DFT results

| crystal | system | functional | remark | common logarithm of the forward reaction rate coefficient (per second, from the adsorbed state) at 250 °C |
|---|---|---|---|---|
| H-passivated Si(100)-2×1 with each dimer atom bonded to one H | reaction Si-H* + EtOH → Si-OEt* + H2 (EtOH = ethanol), cell footprint 1.18 nm², gas pressure set to 10 Pa | transition-state theory on ωB97M-V//r2SCAN+rVV10 | r2SCAN+rVV10 missed its lab check on sticking probabilities; with estimated vibrations | -2.7 |
| bare Mo(110) | reaction Mo(MeCp)(CO)2(NO) → Mo(MeCp)(CO)2(NO)* (between the inhibitors; Mo(MeCp)(CO)2(NO) = dicarbonyl(methylcyclopentadienyl)(nitrosyl)molybdenum) at a full inhibitor layer of (dimethylamino)trimethylsilane (bound by SiMe3(NMe2) → SiC5H14N* + ½ H2; 2.0 per nm²), 1.54 nm² cell, gas at 10 Pa | transition-state theory on optB88-vdW//r2SCAN+rVV10 | not checked against measurements; from a constrained structure, not a true saddle; the inhibitors move aside, over an unknown barrier; the top may be a constrained point on the way into the layer; with estimated vibrations | 8.2 |